First-principles data

Calculations on BaCaLa(100) surface [#129] (3.9 Å film) with PBEsol (remark: doubtful: a label or description may not fit the structure that was computed) yield a surface energy γ of 0.53 J m⁻².

Calculations on LaPtInGa2(100) surface [#129] (4.4 Å film) with r²SCAN+D3(BJ) yield a surface energy γ of 1.27 J m⁻².

With PET-OMat-S (machine-learned potential), we obtain for Ni3Ge(100) surface [#139] (7.2 Å film) a surface energy γ of 1.82 J m⁻².

With vdW-DF3-opt2, we obtain for the (100) surface of CsAlTe2 [I4/mcm] (13.5 Å film) (remark: doubtful: it includes the strain energy of another functional's geometry) a surface energy γ of 0.28 J m⁻².

With r²SCAN, we obtain for the (100) surface of Sc5GeTe4 [I4/m] (9.1 Å film) a surface energy γ of 0.82 J m⁻².

Calculations on the (11-20) surface of Y2Ga2Se [R-3m] (4.1 Å film) with SevenNet-0 (machine-learned potential) yield a surface energy γ of 0.87 J m⁻².

With optB86b-vdW, we obtain for HfIr2Zn(110) surface [#225] (6.6 Å film) (remark: doubtful: it includes the strain energy of another functional's geometry) a surface energy γ of 2.35 J m⁻².

With HSE06, we obtain for Zr6VGa2(10-10) surface [#189] (13.0 Å film) (remark: doubtful: it includes the strain energy of another functional's geometry) a surface energy γ of 1.77 J m⁻².

With r²SCAN, we obtain for In3AsSb2(100) surface [#36] (8.7 Å film) a surface energy γ of 0.40 J m⁻².

Calculations on Sc2GeN(11-20) surface [#194] (8.0 Å film) with r²SCAN yield a surface energy γ of 1.62 J m⁻².

With PBEsol, we obtain for pyrite-type rhodium(IV) oxide(001) surface (14.4 Å film) a surface energy γ of 1.81 J m⁻².

With LDA, we obtain for gallium monoarsenide(100) surface [#136] (6.9 Å film) (remark: doubtful: it includes the strain energy of another functional's geometry) a surface energy γ of 0.54 J m⁻². In experiments on GaAs (F-43m), the surface energy is 0.87 J/m² ((110) face, fracture energy, fracture experiments).

Calculations on ordered In0.2Ga0.8P0.2As0.8(11-20) surface [#160] (4.0 Å film) with PET-OMat-S+D3(BJ) (machine-learned potential) yield a surface energy γ of 0.64 J m⁻².

Calculations on ZrNiB4(010) surface [#65] (9.1 Å film) with HSE06 (remark: doubtful: it includes the strain energy of another functional's geometry) yield a surface energy γ of 2.76 J m⁻².

With PET-OMat-S (machine-learned potential), we obtain for the (101) surface of Ca4AlSn3 [I4/mcm] (5.3 Å film) a surface energy γ of 0.63 J m⁻².

Calculations on NbWMo2(110) surface [#216] (9.0 Å film) with r²SCAN+SOC yield a surface energy γ of 3.01 J m⁻².

Calculations on La6CN2(110) surface [#2] (9.3 Å film) with r²SCAN (remark: doubtful: it includes the strain energy of another functional's geometry) yield a surface energy γ of 0.76 J m⁻².

With HSEsol, we obtain for Fe3C-type Pt3Si(100) surface (8.3 Å film) (remark: doubtful: it includes the strain energy of another functional's geometry) a surface energy γ of 2.02 J m⁻².

Calculations on Sc4BBrCl4(010) surface [#12] (7.1 Å film) with HSEsol (remark: doubtful: it includes the strain energy of another functional's geometry) yield a surface energy γ of 1.00 J m⁻².

With PBEsol, we obtain for FePt3Cu2(010) surface [#65] (11.7 Å film) a surface energy γ of 2.26 J m⁻².

Calculations on CoCuAl2(110) surface [#225] (10.2 Å film) with PBEsol yield a surface energy γ of 1.65 J m⁻².

Calculations on Mg2HfO4(100) surface [#12] (5.3 Å film) with PBEsol yield a surface energy γ of 0.77 J m⁻².

With MS-B86bl, we obtain for VPd2Au2(110) surface [#139] (5.9 Å film) (remark: doubtful: it includes the strain energy of another functional's geometry) a surface energy γ of 1.58 J m⁻².

Calculations on Ag2In(101) surface [#141] (8.2 Å film) with PET-OMat-S (machine-learned potential) yield a surface energy γ of 0.68 J m⁻².

With MACE-MPA-0 (machine-learned potential), we obtain for Ta2NbAsP2(010) surface [#38] (5.0 Å film) a surface energy γ of 1.97 J m⁻².

With r²SCAN, we obtain for Ti2VSi6(001) surface [#21] (6.5 Å film) a surface energy γ of 1.97 J m⁻².

With PBEsol, we obtain for NaMoF6(001) surface [#225] (8.3 Å film) a surface energy γ of 0.07 J m⁻².

Calculations on CaSc4Pd5(110) surface [#123] (4.7 Å film) with r²SCAN+D3(BJ)-ATM yield a surface energy γ of 1.32 J m⁻².

With r²SCAN, we obtain for LaIrAl(010) surface [#62] (8.5 Å film) a surface energy γ of 1.19 J m⁻².

Calculations on TiCoNiZn(100) surface [#119] (7.7 Å film) with r²SCAN yield a surface energy γ of 2.36 J m⁻².

With r²SCAN, we obtain for the (100) surface of NpCu2Ge2 [I4/mmm] (6.0 Å film) (remark: doubtful: the cells may be in different spin or electronic states, so their differences needn't come from the stated change) a surface energy γ of 1.33 J m⁻².

Calculations on MgY2Sc(110) surface [#99] (14.9 Å film) with SCAN+rVV10 (remark: doubtful: it includes the strain energy of another functional's geometry) yield a surface energy γ of 1.13 J m⁻².